Computed values

Formula, Symmetry, Theory, Result
Ta4SrS8, C2/m, HSE06, maximum magnitude of the atomic-sphere moment μ(Ta) 0.28 Bohr magnetons
Zn3RuSc10, P63/mmc, r²SCAN, "volume dependence of the magnetic moment, ∂ln m/∂ln V 3.19; bulk modulus of elasticity 70.4 GPa"